Formula	Symmetry	Method	Mean spins with what they induce (Gd) [μB]
Sr2GdO4	Pbam	DFT-r2SCAN	5.99